DFT results

PBE+U run on Al2BaNi2O7 [P-1] finished: unit cell dimension a = 5.705 Å, b = 8.223 Å, unit-cell edge length c = 8.231 Å
DFT-PBE run on SnTa3CGe3 [Cm] finished: average volume per atom = 16.4 Å^3/atom